Simulation summary

1. CoIn<sub>8</sub>La<sub>2</sub> (P4/mmm): GAM formation energy -0.2 eV per atom
2. BiLuO<sub>4</sub> (I4<sub>1</sub>/a): r2SCAN+D3(BJ) formation energy -2.2 eV per atom